DFT results

formula  space group  system  functional  remark  formation energy [eV atom⁻¹]
Ba2 Hg1 N1 Ru1  P4/mmm  -  DFT-LDA  doubtful: it includes the strain energy of another functional's geometry  -0.53
C1 Mo1 Si2 Ti1 Y2  Cm  Cm order with 33% unlike pairs  HSE06 hybrid DFT  doubtful: it includes the strain energy of another functional's geometry  -0.72
As2S7  P-1  -  rev-vdW-DF2  -  -0.02
Fe1 Pt4 Zn1  P4/mmm  -  SOGGA11  -  -0.31
Ge1 In1 Sb1  P6_3mc  -  MACE-MPA-0 (machine-learned potential)  -  0.08
LaY2Co4Ga2  C2/m  -  GAM  doubtful: it includes the strain energy of another functional's geometry  -0.11
C4H12CuN2O6  C2/c  -  rVV10  -  -0.68
Au1 Ni3 S1  Pm-3m  -  SOGGA  -  -0.01
Mg4RhNi2Ag  R-3m  -  HSE06 hybrid DFT  doubtful: it includes the strain energy of another functional's geometry  -0.28
As1 Au1 F6  Fm-3m  -  SevenNet-l3i5 (machine-learned potential)  -  -1.67
B1 Ca1 N1 Pd1  P4/nmm  -  DFT-LDA  doubtful: it includes the strain energy of another functional's geometry  -1.09
Fe1 Ni2 Ta1  I4/mmm  -  PET-OMat-S (machine-learned potential)  -  -0.22